Calculated properties

compound; symmetry; system; method; remark; result
SiO2-capped Si0.75Ge0.25(001) pseudomorphically strained to silicon; -; "Si atom (bonded to 1 H at 1.48 Å, 2 O at 1.64 to 1.65 Å and 1 Si at 2.31 Å; bonded to the added H; 0.2 Å into the Si0.75Ge0.25 from the interface) at interstitial H (charge 0; spin moment 1 μB; 0.6 Å into the amorphous SiO2 from the interface) in a stack"; PBEsol ΔSCF on HSE06 geometries; "atoms' shifts narrowly missed their lab check; one small model of the interface; the alloy is an ordered stand-in; includes a wider rearrangement of the stack; the frozen core made Si's shifts 12% too large in test molecules"; "initial-state contribution to the Si 2p core-level shift relative to the mean line position inside defect-free Si0.75Ge0.25 0.62 eV; final-state contribution to the Si 2p binding-energy shift relative to the mean line inside defect-free Si0.75Ge0.25 1.10 eV"
InAlP2; #115; indium-site beryllium (Be_In); DFT-r2SCAN; -; Bader charge on Be for defect charge state q = -1 1.61 e